DFT results

trigonal IrRu2 [P-3m1] by RPBE (remark: doubtful: it includes the strain energy of another functional's geometry) -> heat of formation 0.02 eV atom⁻¹
Ga5PAs4 [R3m] by PBEsol (remark: without LO-TO splitting) -> highest-frequency Γ mode without LO–TO splitting 357 cm-1
ZrO2 [P42/nmc], +2% uniaxial strain along [100] by PBEsol -> strain-induced change in total energy 3.028 meV/atom, σ (uniaxial, tension positive) 4.535 GPa
orthorhombic ZrSi2O6 [C222] by PW91 -> computed direct gap Eg,dir 5.317 eV
tetragonal In4Ag3 [I4/mmm], +3% biaxial strain in the (001) plane, other dimensions held by LDA -> density of states N(E) averaged over approximately EF ± 0.2 eV 0.337 states/eV per atom, strain-induced change in total energy 14.93 meV/atom, mean in-plane stress σ∥ (positive = tensile) 3.744 GPa
FePtSb [P-62m] by PBE -> density of states N(E) averaged over approximately EF ± 0.2 eV 1.099 states/eV per atom, spin polarization P close to the Fermi level -57.79 %, maximum site-projected spin moment 2.646 μB
tetragonal VInBa2O6 [P4/mmm], on the lattice of Ba2InNbO6 by LDA -> computed band-gap energy 0.00 eV
Pb2FeBiO6 [Fm-3m], at 2.5 GPa by PBEsol (remark: not the ground state) -> V/N 13.2 Å³ per atom